DFT-LDA predicts that discandium carbide (Sc2C) in R-3m, rhombohedral (remark: doubtful: it includes the strain energy of another functional's geometry) has a heat of formation of -0.48 eV atom⁻¹.
GGA-PBEsol predicts that a Sr3Co2O4Cl2(101) slab in I4/mmm, tetragonal (film thickness 11.4 Å) has a work function φ of 3.91 eV.
PET-OMat-S (machine-learned potential) predicts that a Mg2YPd4Al(11-20) slab in R-3m, rhombohedral (film thickness 4.5 Å) has a surface formation energy of 0.99 J m⁻².
r²SCAN gives a HfTa4Si3(101) slab in I4/mcm, tetragonal (film thickness 11.3 Å) a work function φ of 4.10 eV.
vdW-DF-cx gives the (110) surface of Pd2AuSn4 in C2/m (3.7 Å film) (remark: doubtful: it includes the strain energy of another functional's geometry) a surface formation energy of 0.92 J m⁻².
r²SCAN+D3(BJ) gives a 2D sheet of SbGaTe3 in P2_1/m, monoclinic (layer count 1) a heat of formation of -0.16 eV atom⁻¹.
r²SCAN+rVV10 predicts that Sn3Br2I4 in P-3m1 has a cell length a of 4.428 Å and a cell parameter along the c axis of 20.38 Å.
HISS predicts that a Ca5PdAg4(101) slab in P4/mmm, tetragonal (film thickness 3.5 Å) has a work function φ of 3.09 eV.
PBEsol+DMFT predicts that Rh at the Si position (Rh_Si) in Si2CN4 in Aea2, orthorhombic (12.5% Rh doping) has a max. long-lived d moment (PM state) of 0.471 μB and an instantaneous d-shell moment (maximum over sites) of 1.310 μB.
HSE predicts that a neutral vacant Ga site (Va_Ga) (site 3 of 4) in Ga4AlSb5 in Cm, monoclinic (30-atom host supercell) (remark: doubtful: a hybrid seldom loses a moment, so this one has probably kept a false state from its start) has a net magnetic moment of the simulation cell (spin only) of 0.000 μB and a maximum spin magnetic moment on a single atom of 0.000 μB.
r²SCAN+D3(BJ)-ATM predicts that Au4In2SnSb in Pmm2 (remark: doubtful: the cell and its end members may not have kept one structure) has an Au4In3Sb–Au4Sn3Sb mixing energy (Pmm2 endmembers as reference) of 4.112 meV per atom.
HSE gives a CoPdCuSn(11-20) slab in P3m1, trigonal (film thickness 7.8 Å) a DOS near E_F (about ±0.2 eV) of 0.309 states/eV per atom, a spin polarisation of the electronic states near the Fermi level of 10.99 % and a maximum spin magnetic moment on a single atom of 2.062 μB.